Computed values

Ti3 V1 Zn2 (#123) by DFT (r2SCAN) -> ρλ product along the least favorable axis 59.2 ×10⁻¹⁶ Ω m²
Cd3 In2 S3 Se3 (#146) by r²SCAN+rVV10 -> mean Bader atomic volume of cadmium 21.2 Å3, mean Bader atomic volume of indium 19.8 Å3, mean Bader atomic volume of selenium 33.8 Å3, mean Bader atomic volume of sulfur 33.5 Å3
Cs2 Cu1 Sb1 (#63) by r²SCAN+rVV10 -> 5p-projected electron count per Cs site in the occupied bands 6.0, band center ε_5p − E_VBM of occupied Cs states -9.86 eV, 3d-projected electron count per Cu site in the occupied bands 9.9, band center ε_3d − E_VBM of occupied Cu states -1.93 eV, 5s-projected electron count per Sb site in the occupied bands 1.7, band center ε_5s − E_VBM of occupied Sb states -8.25 eV
F8 Pu2 Zn1 (#12) by r²SCAN shifted to the HSE06 gap -> energy at which direct absorption first reaches 1 per micrometre 3.83 eV, calculated offset of the absorption onset above the band gap 0.11 eV, energy at which direct absorption first reaches 10 per micrometre 7.10 eV, optical absorption coefficient for vertical transitions at a wavelength of 589 nm 0.00 per μm, maximum theoretical PV efficiency for a 0.5-micrometer-thick absorber (direct absorption only) 0.2 %
Ca2 N4 Rb1 Re1 (#31) by r²SCAN shifted to the HSE06 gap -> n (E ∥ a, λ = 589 nm) 2.28, RI at 589 nm (along b) 2.29, refractive index nc at 589 nm 2.28
La4 S1 Sn1 Te2 (#74) by r²SCAN+rVV10 -> V/N 32.2 Å3/atom
Cu1 F5 Ni1 (#71) by r²SCAN+U -> electric field gradient (EFG) Vzz at copper nuclei -2.58 ×10²¹ V/m², quadrupole asymmetry parameter for copper 0.31, magnitude of e²qQ/h at the Cu site 13.7 MHz, position of the highest-frequency peak in the copper NQR spectrum 6.97 MHz, electric field gradient (EFG) Vzz at nickel nuclei -9.23 ×10²¹ V/m², quadrupole asymmetry parameter for nickel 0.15
NiPd6Ga (Cmmm) by DFT (r2SCAN) -> elastic constant C44 66.2 GPa, elastic constant C55 67.7 GPa, elastic constant C66 81.7 GPa
Fr1 Rb1 Sb3 (#69) by r²SCAN with spin–orbit coupling -> hole-band spin splitting 0.00 meV, valence-band spin-splitting coefficient α 0.00 eV Å, conduction band spin-splitting energy 0.00 meV, conduction-band spin-splitting coefficient α 0.00 eV Å
durangite (NaAl(AsO4)F) by DFT (r2SCAN) -> electron effective mass along [010] 0.43 m_e, conduction-band effective mass at 29° from the c axis 0.51 m_e, effective mass of electrons at an angle of 29° to the normal of the (100) plane 0.54 m_e
Mg2 N2 Zn1 (#12) by r²SCAN shifted to the HSE06 gap -> n∞ 2.23, electronic contribution to the dielectric constant 4.96, 589 nm refractive index 2.38, long-wavelength refractive-index anisotropy 0.295, optical birefringence at 589 nm 0.379, energy at which direct absorption first reaches 1 per micrometre 1.76 eV
CrAu8 (I4/mmm) by DFT (r2SCAN) -> elastic constant C11 176 GPa, elastic constant C12 126 GPa, elastic constant C13 140 GPa, elastic constant C33 165 GPa, elastic constant C44 31.3 GPa, elastic constant C66 14.8 GPa
Cs2Cr2O7 (C2/c) by DFT (r2SCAN) -> splitting of the top two valence bands 0.00 eV
Cl4 La1 Li1 (#88) by r²SCAN+rVV10 -> shortest Li–Cl bond length 2.37 Å, shortest La–Cl bond length 2.87 Å
C6 Co1 N6 Na1 Rb2 (#14) by DFT (r2SCAN) -> ∂Eg/∂p 45.3 meV/GPa, calculated slope of Eg versus the natural logarithm of volume -0.95 eV, calculated volume deformation potential of the minimum direct band gap -0.88 eV, K 20.9 GPa
In1 N1 Ti3 (#63) by DFT (r2SCAN) -> magnitude of e²qQ/h at the N site 0.466 MHz, position of the highest-frequency peak in the nitrogen NQR spectrum 0.368 MHz